Computed values

formula, symmetry, system, theory, remark, Sc 2p core-level shift with respect to Sc_Al in the 0 charge state [eV]
wurtzite AlN, "P63mc, no. 186", "Sc_Al–O_N, charge +1, atom: Sc with 3 N at 2.02 to 2.06 Å and 1 O at 2.10 Å, part of the defect", PBEsol ΔSCF on r2SCAN geometries, "such values missed their lab check, which had only other elements", 1.04